We ran SCAN+rVV10 on TaTiNb4Si4 (space group P4/m) and found that its mean atomic volume is 15.5 Å³/atom.